DFT (LDA) predicts that SiGe₂Sb₃Te₉ [Cm, #8] (remark: doubtful: it includes the strain energy of another functional's geometry) has a mixing energy relative to GeSbTe₃ and SiSbTe₃ in the R3m structure of -2.241 meV atom⁻¹.